At the HSE06 level, a (110)-oriented surface of dreyerite (BiVO4) (5.2 Å thick film) shows a calculated band gap E_g of 4.75 eV.

At the PBE0 level, CuAgI2 (P-4m2) shows a calculated band gap E_g of 3.12 eV.

At the HSE06 level, O'3-NaNiO2 (C2/m) shows a calculated band gap E_g of 1.87 eV.

According to rev-vdW-DF2, NbSe2Br2 (C2/m) has a calculated band gap E_g of 0.61 eV.

At the rev-vdW-DF2 level, Janus PtSSe shows a calculated band gap E_g of 0.00 eV.

At the PBE level, rutile TiO2 (P42/mnm) shows a calculated band gap E_g of 1.90 eV. Experimentally, it has a band gap of 3.0 eV (rutile, direct).

At the PBEsol level, ordered AuAl0.5Ga1.5 (Pn-3m) shows a calculated band gap E_g of 0.00 eV.

At the PBE level, the (010) surface of Zr3TiN2 (Amm2) (11.5 Å film) shows a calculated band gap E_g of 0.00 eV.

According to PBE, a (110)-oriented surface of hawleyite (CdS) (12.4 Å thick film) has a calculated band gap E_g of 1.50 eV. In the lab, bulk CdS (sphalerite, F-43m) shows a band gap of 2.42 eV (298 K).

According to HSE06@PBE, a (11-20) thin film of GaAlPSb (~8 Å thick, indexed on the ordered crystal's axes, outermost Sb replaced by Bi) has a calculated band gap E_g of 1.60 eV.

According to HSE06@PBE, a (010) thin film of ZrSiN2F2 (≈7-Å-thick layer, indices in the ordered crystal's lattice basis) has a calculated band gap E_g of 4.07 eV.

At the PBEsol level, a (010)-oriented surface of TiTaAl4 (Amm2) (9.7 Å thick film) shows a calculated band gap E_g of 0.00 eV.

At the PBE+D3(BJ) level, a (001)-oriented surface of RbSO2F (P21/m) (6.8 Å thick film) shows a calculated band gap E_g of 4.47 eV.

At the LDA level, YAlScGaN4 (Cm) shows a calculated band gap E_g of 1.20 eV.

At the PBE level, the (11-20) surface of GaAlSb2 (R3m) (13.0 Å film) shows a calculated band gap E_g of 0.58 eV.

According to HSE06@PBE, brucite MgH2O2 has a calculated band gap E_g of 6.31 eV.